Within ωB97X-D3(BJ), the reaction of GeCl4 with CH3OH to form GeCl3OCH3 and HCl in the gas phase is found to have a Ge–Cl interatomic distance for the bond that reacts in the first reactant of 2.11 Å, a Mayer bond order of the reacting Ge-Cl bond in the first reactant of 1.12, a Hirshfeld atomic charge on germanium in reactant 1 of 0.42 e, a length of the reacting H–O bond in the second reactant of 0.96 Å and a second-reactant Mayer bond order for the H–O bond that undergoes reaction of 0.98.
gaseous GeCl2(py) (name: dichloro(pyridine)germanium) was studied in ωB97X-D3(BJ), where its r(Ge-Cl) (center to ligand) equals 2.233 Å, its internuclear separation R(Ge–N) equals 2.142 Å, its θ(Cl–Ge–Cl) equals 98 ° and its θ(Cl–Ge–N) equals 90 °.
gaseous GeCl2I2⁻ (doublet, anion of: dichlorodiiodogermane) was studied in ωB97X-D3(BJ), where its r(Ge-Cl) (center to ligand) equals 2.216 Å, its r(Ge-I) (center to ligand) equals 2.708 Å, its θ(Cl–Ge–Cl) equals 101 °, its θ(Cl–Ge–I) equals 102 ° and its θ(I–Ge–I) equals 141 °.
Within ωB97X-D3(BJ), the gas-phase ligand exchange GeCl4 + Si2H6 → GeHCl3 + SiH3SiH2Cl is found to have a Ge–Cl interatomic distance for the bond that reacts in the first reactant of 2.11 Å, a Mayer bond order of the reacting Ge-Cl bond in the first reactant of 1.12, a Hirshfeld atomic charge on germanium in reactant 1 of 0.42 e, a length of the reacting Si–H bond in the second reactant of 1.49 Å, a second-reactant Mayer bond order for the Si–H bond that undergoes reaction of 0.95 and a second reactant's Hirshfeld charge on the reaction-site silicon atom of 0.2 e.